## Cu3PSSe3 (Pmn21)
r²SCAN results
ε_∞: 10.91
lowest zone-center optical phonon frequency: 53 cm⁻¹
highest optical phonon frequency for q → 0 including the nonanalytic term: 441 cm⁻¹

## BBeKO3 (P63/m)
r2SCAN+rVV10 results
static ε_r: 4.8